Crystal & Method & Remark & log10 k$_{fwd}$ (s⁻¹ per site, unit coverages) at 200 °C & log10 k$_{fwd}$ (s⁻¹ per site, unit coverages) at 300 °C & log10 k$_{fwd}$ (s⁻¹ per site, unit coverages) at 400 °C & log10(k$_{rev}$/s⁻¹) at 300 °C, per site at unit coverages \\
\hline
CH$_3$CH(CH$_3$)NC(CH$_3$)NC(CH$_2$)CH$_2$* + O* → CH$_3$C(CH$_3$)NC(CH$_3$)NC(CH$_2$)CH$_2$* + OH* on Cu(111) & harmonic transition-state theory on r2SCAN+rVV10//rev-vdW-DF2 & the same calculation in rev-vdW-DF2 missed its lab check on barriers & 2.1 & 4.0 & 5.4 & 4.3 \\